Calculated properties

According to HSE06, as a correction to r2SCAN+rVV10, Cd₂P₂O₇ (001) (P1̄, triclinic) has an ionization energy (HSE06) of 8.84 eV and an EA (HSE06) of 4.02 eV.

At the r²SCAN level, SrZn2O3 (Pnma) shows a cell volume per atom of 13.8 Å³/atom.

According to r2SCAN+rVV10, GdRuO4 (C2/c) has an enthalpy of formation of -2.25 eV per atom.

According to r2SCAN, against HSE06's band edges, Mn substituting for Zn (Mn_{Zn}) in SrZnAs₂O₇ (P2₁/c, monoclinic) has a donor ionization energy of 2.34 eV, an acceptor ionization energy ΔEA from the valence band edge of 4.77 eV and an energy separation between the deepest defect level and the nearest band edge of 2.34 eV.

According to r²SCAN, Y2Si3O3N4 (P21) has a mass density of 4.28 g/cm^3, an energy above the convex hull of competing phases of 1 meV per atom and a cohesive energy of the solid of 6.52 eV per atom.

At the r2SCAN+rVV10 level, Mg3Rh2Cu (P-3m1) shows an average surface energy of the equilibrium crystal shape of 1.775 J/m2, a flatness of the equilibrium crystal shape of 1, an elongation of the equilibrium crystal shape of 1, a sphericity of the Wulff shape of 0.95 and a formation energy of a 5 nm nanoparticle of -0.169 eV per atom.

At the r²SCAN level, Nb₅Sn (Cmmm, orthorhombic) shows a cell volume per atom of 18.5 Å³/atom.

At the r²SCAN level, the (201) surface of Zr2N (P42/mnm) shows a γ_surf of 2.34 J/m2.